Simulation summary

At the HSE06 on r2SCAN geometries level, a Zn atom (bonded to 4 O; 2.80 Å from the defect) at an O vacancy holding two H (charge +2; as one H on metal and a hydroxyl; the missing O was bonded to 3 In and 1 Zn; nearest metals Zn at 1.7 Å, In at 2.2 Å, In at 2.3 Å, In at 2.5 Å and Zn at 3.0 Å) in amorphous InGaZnO4 (remark: such values missed their lab check; a learned potential made the glass) shows an electric quadrupole interaction constant C_Q(⁶⁷Zn) of 23.0 MHz.